We ran LDA on Pb2TeS (space group P4/mmm) (remark: doubtful: the cell and its end members may not have kept one structure) and found that its ΔH_mix relative to PbS (Fm-3m) and PbTe (Fm-3m) is 91.56 meV/atom. We ran GGA-PBE on Pb4Te3S (space group Pm-3m) (remark: doubtful: the cell and its end members may not have kept one structure) and found that its ΔH_mix relative to PbS (Fm-3m) and PbTe (Fm-3m) is 58.37 meV/atom.